We ran r²SCAN+rVV10 on Sr3Nb6O11 (space group P-3m1) and found that its density is 5.95 g/cm^3, its signed distance to the hull of all other phases (positive above) is 149 meV per atom and its cohesion energy is 6.59 eV atom⁻¹.
When Na2ZnSiO4 (space group Pc) is calculated with derived from AMSET without the carriers' screening of phonons (r²SCAN's bands fitted to HSE06's, with spin-orbit coupling), and from the phonons' Boltzmann equation (r²SCAN), the maximum p-type thermoelectric figure of merit at 600 K (κL scaled from 300 K) is 0.0276.
We ran r²SCAN+rVV10 on YCuTe2 (space group P3m1) and found that its cell volume per atom is 28 Å^3/atom.
When CsLaZnTe3 (space group Cmcm) is calculated with r2SCAN, the highest principal lattice thermal conductivity (LTC) at room temperature from an r2SCAN phonon BTE calculation is 1.14 W/m-K.
When CsLa2CuSe4 (space group Cmcm) is calculated with r2SCAN, the shear modulus μ is 22 GPa and the modulus of elasticity is 57 GPa.
We ran r²SCAN+rVV10 on Ga2TeSe2 (space group I41md) and found that its shear modulus μ is 20 GPa and its modulus of elasticity is 48 GPa.
We ran r²SCAN+rVV10 on CaCdSe2 (space group P-4m2) and found that its E_f is -1.3 eV atom⁻¹.
When the TlFeBr3 (011) surface (space group Pnma) is calculated with r²SCAN+rVV10, the ionization potential is 5.2 eV.
When BiAlTeCl4 (space group I-4) is calculated with r2SCAN, the r2SCAN-calculated ε_inf is 3.77.
When Li2ThN2 (space group P-3) (spin-restricted) is calculated with r2SCAN, the E_f is -1.2 eV atom⁻¹.
When beta-ZnC2O4 is calculated with r2SCAN, the computed energy gap is 3.7 eV.
We ran Boltzmann equation in r²SCAN+rVV10 on AlSiS (space group R-3m) and found that its wave-like tunneling fraction of the lattice thermal conductivity at room temperature from the Boltzmann transport equation with r2SCAN is 0.30 % and its ⟨Γ/ω⟩ (phonon BTE, r2SCAN, 300 K) is 0.52 %.
When the (0001) surface of K3Ta3O6(BO3)2 (space group P-62m) is calculated with r2SCAN, the ionization potential is 5.8 eV.
We ran HSE06 with spin-orbit coupling where it matters, at 300 K on Sr2Zn3O5 (space group Immm) and found that its density of states effective mass of holes calculated with the HSE06 hybrid functional is 4.05 mₑ and its conduction-band DOS effective mass from HSE06 is 0.34 mₑ.
When Ti3OsB4 (space group Amm2) is calculated with r2SCAN, the shear modulus μ is 198 GPa and the modulus of elasticity is 473 GPa.
We ran r²SCAN+D4 on P4Se3 (space group Pnma) and found that its frequency of the highest optical mode at q = 0 neglecting LO–TO splitting is 491 cm⁻¹, its frequency ω of the phonon with the highest infrared intensity is 357 cm⁻¹, its strongest IR peak intensity normalized to the sum of all IR intensities is 30 %, its IIR of the most intense line is 47 km/mol per formula unit and its total IR intensity per unit volume is 0.85 km/mol per Å³.
When PdMoO4 (space group P-1) is calculated with r²SCAN+U, the BTE-calculated LTC along the a axis at room temperature using r2SCAN+U is 10.59 W/m-K, the b-axis lattice thermal conductivity κl at room temperature from Boltzmann transport theory at the r²SCAN+U level is 12.46 W/m-K, the κph ∥ c (300 K, BTE, r2SCAN with Hubbard U) is 10.63 W/m-K, the maximum directional κL at room temperature from the r2SCAN+U phonon Boltzmann transport equation is 15.99 W/m-K, the phonon mean free path at 50% cumulative lattice thermal conductivity at room temperature (BTE, r2SCAN+U) is 65.1 nm and the average lattice thermal conductivity of the isotopically pure crystal at room temperature (BTE, r2SCAN+U) is 12.31 W/m-K.
When ZrTi2N4 (space group Cmcm) is calculated with r2SCAN, the E_f is -1.7 eV atom⁻¹.
When Ta3W (space group Immm) is calculated with r²SCAN, from the optical spectrum, the intraband plasma energy ħω_p is 6.84 eV.
We ran r²SCAN0 on X2-Sc2SiO5 and found that its ion-clamped dielectric constant is 3.26, its frequency of the lowest-lying optic mode at the zone centre is 121 cm⁻¹ and its frequency of the highest optical mode at the Γ point (LO–TO splitting included) is 1086 cm⁻¹.
We ran r²SCAN, Reuss's bound at 300 K on breithauptite (NiSb) (space group P63/mmc) and found that its r2SCAN Reuss-averaged bulk modulus at room temperature is 116.7 GPa.
We ran r2SCAN on the (100) surface of VW2Mo2 (space group C2/m) and found that its E_vac − EF is 4.2 eV.
When CaAl2As2O7 (space group R32) is calculated with HSE06, of the electrons alone, at long wavelengths, the double refraction is 0.103 and the refractive index is 1.706.
When Ca3RhN3 (space group P63/m) is calculated with r2SCAN, the E_f is -0.7 eV atom⁻¹.
We ran r²SCAN+rVV10 on the Hf2CuSi4 (101) surface (space group Cmcm) and found that its surface energy is 2.1 J/m².
When L21 Ni2FeGa is calculated with r2SCAN, the E_f is -0.2 eV atom⁻¹.
When CrFe2As6 (space group P2/m) is calculated with r2SCAN, the density is 7.06 g/cm^3, the signed distance to the hull of all other phases (positive above) is 20 meV per atom, the cohesion energy is 3.50 eV atom⁻¹ and the density of states at the Fermi energy is 0.27 per eV per atom.
We ran r²SCAN, from the Fermi surface on Ti3Tl (space group I4/mmm) and found that its average plasma frequency is 2.33 eV.
When CaMgZnP2 (space group P3m1) (temperature: 300, mass of: Ca, mass: 24.3) is calculated with Boltzmann equation in PET-MAD, on a structure that the potential relaxed and DFT didn't, with Ca's mass set to 24.3, the orientationally averaged κph at room temperature from the BTE with a machine-learned force field and an artificial mass for one element is 4.69 W/m-K, the largest eigenvalue of the κl tensor at room temperature (Peierls–Boltzmann equation, machine-learned force field, mass of one species rescaled) is 5.27 W/m-K, the Boltzmann-transport lattice thermal conductivity κl along the poorest-conducting direction at room temperature from a machine-learned force field after mass substitution on one element is 3.52 W/m-K, the ratio of κph along the most conductive direction to that along the least conductive at room temperature with one element assigned a different mass (Boltzmann transport, ML force field) is 1.50, the average isotopically pure lattice thermal conductivity at room temperature (BTE, machine-learning potential, atomic mass of one element changed) is 4.81 W/m-K and the average fractional linewidth Γ/ω at room temperature from the ML-potential phonon BTE with a fictitious mass for one atomic species is 1.71 %.
We ran Ziman's formula (on r²SCAN's electron-phonon coupling, with PBEsol's spin-orbit correction) on La3PbC (space group Pm-3m) and found that its relative increase in electron-phonon resistivity with temperature at room temperature in r²SCAN (spin-orbit correction included, if any) is 0.363 % per K.
When HoMnAl (space group Imma) is calculated with r²SCAN, for the best-conducting or the mean polarisation (remark: above a zero of ε1 at 4.02 eV that is too damped to count), the lowest plasmon resonance energy (max-conductivity or avg. polarization) is 14.65 eV.
When LiCaN (space group Pnma) is calculated with HSE06, the computed energy gap is 2.4 eV.